Calculated properties

HgSnBiP (space group I212121) was studied in r2SCAN, where its lowest optical-branch frequency at the BZ center (negative for an imaginary mode) equals 12.06 cm⁻¹.